First-principles data

Q: What does r2SCAN+rVV10 give for the (10-1) surface of alpha-ThC2 in C2/c?
A: The surface energy per unit area is 1.2 J/m².

Task: estimate the r2SCAN+rVV10 result for the (001) surface plane of MgHgGeS4 in I-4, #82.
Answer: surface energy per unit area 0.6 J/m²

Task: estimate the GGA-PBE result for the (001) surface of AcIr2B2 in I4/mmm (another cut).
Answer: surface energy per unit area 1.3 J/m²

Q: What does GGA-PBE give for the (001) surface plane of SrRh2P2 in I4/mmm, #139?
A: The surface energy per unit area is 0.7 J/m².

Task: estimate the r²SCAN result for the (11-20) surface plane of BaPtP in P-6m2, #187.
Answer: surface energy per unit area 0.8 J/m²

Task: estimate the r2SCAN+rVV10 result for the (001) surface of KRu2P2 in I4/mmm (another cut).
Answer: surface energy per unit area 0.7 J/m²

Task: estimate the r2SCAN+rVV10 result for the (10-13) surface plane of YZnGa in P6_3/mmc, #194.
Answer: surface energy per unit area 1.5 J/m²

Task: estimate the GGA-PBE result for the (103) surface plane of Zr2Ir in I4/mmm, #139.
Answer: surface energy per unit area 1.6 J/m²